Calculated properties

When AlBaPdSr (No. 160) is calculated with r2SCAN+rVV10, the single-layer thickness (outermost atoms, center to center) is 4.17 angstrom, the lattice strain on going from bulk to free-standing monolayer is 2.0 %, the bulk layer spacing d is 8.54 angstrom and the closest interlayer contact distance is 4.80 angstrom.

We ran r²SCAN on the Au2Th(0001) surface (No. 191) (2 Au termination above Th) and found that its vacuum work function is 4.69 eV.